Calculations on a thin film exposing the (11-20) face of TlLi2AsI6 (around 11 Å in thickness, indices relative to the ordered structure's axes) with TM yield an ionization potential of 6.04 eV.
With HSE, we obtain for a thin film exposing the (10-11) face of Al (aluminium) (about 11 Å thick, with indium in place of the outermost aluminum) a calculated band gap of 0.00 eV.
Calculations on a lead-on-indium substitution (Pb_{In}) in InAg2Au (P4/mmm, tetragonal) (site fraction 1/8) with PET-MAD-S 1.6 (machine-learned potential) yield a substitution energy of 0.61 eV.
Calculations on an isolated sheet of TiNb2Se6 (C2/m, monoclinic) (2-layer-thick film) with r²SCAN+D3(BJ) yield a work function of 5.18 eV.
With GGA-PBEsol, we obtain for MgRhNiIn (F-43m) a volume of 14.9 Å³/atom.
Calculations on a neutral In vacancy (site 2 of 2) in ScInAlN3 (P2/m) (48-atom cell) with DD-RSH-CAM (remark: doubtful: the moment doesn't fit the electron count, so bands are partly filled on this k-mesh) yield a calculated widest gap near the Fermi level of 1.826 eV, a calculated gap between filled and empty levels of 0.000 eV, a net spin moment of the cell of 1.5 μB and a largest spin moment on one atom of 0.259 μB.
Calculations on Ge2SeTe (Pmc21, orthorhombic) with LDA yield an electron effective mass of 0.24 m_e.
Calculations on Ca3Ni4Si4 (I-43m) with HSE yield a density of states within about 0.4 eV of the Fermi level of 0.420 states/eV per atom.